DFT results

Ba$_2$LaCu$_2$NbO$_8$ (space group #140) | r2SCAN+U | occupation n_3d per Cu atom: 9.2 | centroid of the occupied Cu 3d PDOS (E$_{VBM}$ = 0): -3.54 eV | occupation n_4d per Nb atom: 2.6 | centroid of the occupied Nb 4d PDOS (E$_{VBM}$ = 0): -4.12 eV | occupation n_2p per O atom: 5.1 | centroid of the occupied O 2p PDOS (E$_{VBM}$ = 0): -2.35 eV
C15H9F9Sn (space group P-1) | r2SCAN+rVV10 | mean Bader atomic volume of tin: 17.9 Å^3 | mean Bader atomic volume of carbon: 9.7 Å^3 | mean Bader atomic volume of hydrogen: 6.7 Å^3 | mean Bader atomic volume of fluorine: 15.3 Å^3
LaCu$_2$Zn$_9$ (space group #141) | r²SCAN | abs. cross section per particle volume (small sphere in water, 400–700 nm): 12 μm²/μm³ | abs. cross section per particle volume (small sphere in water, 700–1350 nm): 3.4 μm²/μm³
Mg$_3$Ag$_2$In$_3$ (space group #155) | r²SCAN | occupation n_4d per Ag atom: 9.8 | barycentre of the filled part of the Ag 4d band referenced to the Fermi energy: -5.43 eV | occupation n_5s per In atom: 1.5 | barycentre of the filled part of the In 5s band referenced to the Fermi energy: -5.66 eV | occupation n_5p per In atom: 2.9 | barycentre of the filled part of the In 5p band referenced to the Fermi energy: -3.06 eV
Rb2MnBr4 (space group P21/m) | r2SCAN+U+rVV10 | energy offset ΔE to the next same-spin valence band: 0.00 eV
SrAg6Ge2 (space group P4/mmm) | r²SCAN | Sr 4d partial density of states at the Fermi level per eV per Sr atom: 0.31 | Ag 4d partial density of states at the Fermi level per eV per Ag atom: 0.050 | Ge 4s partial density of states at the Fermi level per eV per Ge atom: 0.069 | Ge 4p partial density of states at the Fermi level per eV per Ge atom: 0.39
scheelite-type LiBiF$_4$ | r²SCAN | m$_h$ (∥ ab): 6.1 m0 | hole mass parallel to the c-axis: 2.2 m0
Ta$_2$CoRh (space group #123) | r²SCAN | absolute value of the nuclear quadrupole coupling constant of cobalt: 11.8 MHz | highest nuclear quadrupole resonance frequency of cobalt: 2.54 MHz | V$_{zz}$(Rh): 3.26 ×10²¹ V/m² | rhodium electric field gradient (EFG) asymmetry parameter: 0.00
YTaNi$_2$Sn$_2$ (space group #31) | r²SCAN | E_above_hull: 0.0 meV per atom | cohesive energy (E$_{coh}$): 5.18 eV per atom | density: 8.92 g/cm3 | energy of formation including the spin-orbit interaction: -0.525 eV per atom
Ti$_2$VSn (space group #40) | r²SCAN | Fermi-level density of states: 0.74 per eV per atom
MnFe$_2$NiN (space group #123) | r²SCAN | R(450 nm): 48 % | R(550 nm): 46 % | R(633 nm): 45 % | R(650 nm): 45 %
Fe$_5$Pt$_4$ (space group #139) | r²SCAN | elastic constant C$_{11}$: 345 GPa | elastic constant C$_{12}$: 116 GPa | elastic constant C$_{13}$: 168 GPa | elastic constant C$_{33}$: 273 GPa | elastic constant C$_{44}$: 81.0 GPa | elastic constant C$_{66}$: 33.9 GPa
In$_3$Ga$_4$Sn (space group #59) | r²SCAN | unscreened free-carrier plasma energy ħω_p: 6.51 eV | lowest of the three principal unscreened plasma energies: 5.41 eV | position of the lowest plasmon resonance: 12.42 eV | −ε$_1$/ε$_2$ at 633 nm: 1.5 | solar absorptivity of the opaque material: 14 % | visible light transmittance of a 10 nm film: 11 %
BeAlB (space group F-43m) | r²SCAN | theoretical energy band gap: 0.0 eV
TiIrAl (space group #189) | r²SCAN (remark: metallic, and in good metals electrons carry most of the heat) | bulk modulus divided by modulus of rigidity: 2.15 | longitudinal wave speed c$_L$: 5.68 km s⁻¹ | transverse speed of sound: 3.05 km s⁻¹ | Debye-averaged speed of sound: 3.40 km s⁻¹ | Debye temperature T$_D$: 410 K | minimum lattice thermal conductivity: 1.1 W/m-K
Ti$_8$Al$_2$C$_3$N$_3$ (space group #164) | r²SCAN | Bader partial charge averaged over Ti sites: 1.61 e | Bader partial charge averaged over Al sites: -0.81 e | Bader partial charge averaged over C sites: -1.89 e | Bader partial charge averaged over N sites: -1.86 e
C$_{14}$H$_{10}$CdN$_2$O$_5$ (space group #13) | r2SCAN+rVV10 | V$_{zz}$(N): -10.8 ×10²¹ V/m² | nitrogen electric field gradient (EFG) asymmetry parameter: 0.37 | absolute value of the nuclear quadrupole coupling constant of nitrogen: 5.34 MHz | highest nuclear quadrupole resonance frequency of nitrogen: 4.50 MHz | V$_{zz}$(Cd): -8.52 ×10²¹ V/m² | cadmium electric field gradient (EFG) asymmetry parameter: 0.32
BaZn$_2$Al$_4$ (space group #65) | r²SCAN | interband imaginary permittivity ε″ at 3 eV: 15 | interband imaginary permittivity ε″ at 5 eV: 2.8
La$_4$PtAg$_3$ (space group #25) | r²SCAN | interband imaginary permittivity ε″ at 3 eV: 7.6 | interband imaginary permittivity ε″ at 5 eV: 5.0
Sr$_3$FeSn$_2$O$_9$ (space group #164) | r2SCAN+U | shortest Fe–O bond length: 1.94 Å | shortest Sn–O bond length: 2.01 Å | shortest Sr–O bond length: 2.77 Å
Cu$_2$In$_2$Sn (space group #15) | r²SCAN | Bader partial charge averaged over Cu sites: -0.32 e | Bader partial charge averaged over In sites: 0.23 e | Bader partial charge averaged over Sn sites: 0.18 e
Y$_2$In (space group #62) | r²SCAN | resistivity–mean free path product along the worst axis: 48.9 ×10⁻¹⁶ Ω m² | current spin polarisation P: -5 %
rhombohedral UBr₂F (space group R3m, No. 160) | r2SCAN+rVV10 | U local moment: 2.51 μB
Ba$_2$Cu$_3$O$_5$ (space group #71) | r²SCAN | bulk elastic modulus: 112 GPa
K$_3$GaS$_3$ (space group #12) | r2SCAN+rVV10 shifted to the HSE06 gap | photon energy at which the direct absorption coefficient reaches 1 μm⁻¹: 4.13 eV | theoretical blueshift of the absorption onset from the bandgap: 0.28 eV | photon energy at which the direct absorption coefficient reaches 10 μm⁻¹: 4.63 eV | α at 589 nm (direct transitions only): 0.00 per μm | ideal PCE at 0.5 μm absorber thickness (direct transitions only): 0.0 %
Co2GeTa4Se12 (space group C2/m) | r2SCAN+rVV10 | shortest Co–Se bond length: 2.36 Å | shortest Ta–Se bond length: 2.50 Å | shortest Ge–Se bond length: 2.62 Å
Rb2NaAl3F12 (space group P21/m) | r²SCAN | VB1–VB2 splitting: 0.00 eV
Mg$_5$RhIn$_2$ (space group #139) | r²SCAN | mean Bader atomic volume of magnesium: 7.4 Å^3 | mean Bader atomic volume of rhodium: 54.5 Å^3 | mean Bader atomic volume of indium: 33.7 Å^3
Cu3AmS3 (space group P-31m) | r²SCAN | saturation magnetization: 0.55 T | spin polarisation P(E$_F$): 100 %
Pd$_4$Pt$_2$B (space group #70) | r²SCAN | absolute value of the nuclear quadrupole coupling constant of boron: 0.658 MHz | highest nuclear quadrupole resonance frequency of boron: 0.329 MHz
BiSn3Se6 (space group P21/m), 119Sn Mössbauer spectrum | r2SCAN+rVV10 | site-averaged isomer shift δ$_{IS}$ (CaSnO$_3$ or SnO$_2$ reference): 2.54 mm/s
Pd$_9$BiSb$_2$ (space group #123) | r²SCAN | occupation n_5s per Sb atom: 1.6 | barycentre of the filled part of the Sb 5s band referenced to the Fermi energy: -10.16 eV | occupation n_5p per Sb atom: 3.1 | barycentre of the filled part of the Sb 5p band referenced to the Fermi energy: -5.01 eV